At the r2SCAN level, the 121Sb nuclear gamma resonance (NGR) spectrum of monoclinic FeSbF₄ in C2/m shows an isomer shift against InSb (Sb) of -6.43 mm/s, a quadrupole coupling (Sb) of 21.81 mm/s, a field gradient Vzz (Sb) of -49.7 ×10²¹ V/m² and a field gradient's asymmetry (Sb) of 0.46.
According to r2SCAN, the 121Sb nuclear gamma resonance (NGR) spectrum of monoclinic PdSb in P2₁/m has an isomer shift against InSb (Sb) of -1.49 mm/s, a quadrupole coupling (Sb) of 2.91 mm/s, a field gradient Vzz (Sb) of -6.65 ×10²¹ V/m² and a field gradient's asymmetry (Sb) of 0.13.
At the r2SCAN level, the 121Sb nuclear gamma resonance (NGR) spectrum of rhombohedral TlPb₄Sb₃O₁₃ in R3m shows an isomer shift against InSb (Sb) of 8.08 mm/s, a quadrupole coupling (Sb) of 5.16 mm/s, a field gradient Vzz (Sb) of -11.8 ×10²¹ V/m² and a field gradient's asymmetry (Sb) of 0.03.
According to r2SCAN+rVV10, the 121Sb nuclear gamma resonance (NGR) spectrum of hexagonal Y₃Sc₂Sb₃ in P6₃/mcm has an isomer shift against InSb (Sb) of 1.66 mm/s, a quadrupole coupling (Sb) of 3.06 mm/s, a field gradient Vzz (Sb) of -6.97 ×10²¹ V/m² and a field gradient's asymmetry (Sb) of 0.93.
According to r2SCAN, the 121Sb nuclear gamma resonance (NGR) spectrum of half-Heusler HfRuSb has an isomer shift against InSb (Sb) of 2.60 mm/s and a quadrupole coupling (Sb) of 0.00 mm/s.
According to r2SCAN, the 121Sb nuclear gamma resonance (NGR) spectrum of triclinic Li₄FeW₂SbO₁₂ in P1 has an isomer shift against InSb (Sb) of 8.60 mm/s, a quadrupole coupling (Sb) of 1.23 mm/s, a field gradient Vzz (Sb) of -2.80 ×10²¹ V/m² and a field gradient's asymmetry (Sb) of 0.36.
According to r2SCAN+rVV10, the 121Sb nuclear gamma resonance (NGR) spectrum of hexagonal Sr₅Sb₃Br in P6₃/mcm has an isomer shift against InSb (Sb) of 1.39 mm/s, a quadrupole coupling (Sb) of 3.56 mm/s, a field gradient Vzz (Sb) of -8.13 ×10²¹ V/m² and a field gradient's asymmetry (Sb) of 0.07.
At the r2SCAN+rVV10 level, the 121Sb nuclear gamma resonance (NGR) spectrum of rhombohedral CsRb₂SbCl₆ in R3 shows an isomer shift against InSb (Sb) of -10.45 mm/s, a quadrupole coupling (Sb) of 0.76 mm/s, a field gradient Vzz (Sb) of -1.73 ×10²¹ V/m² and a field gradient's asymmetry (Sb) of 0.00.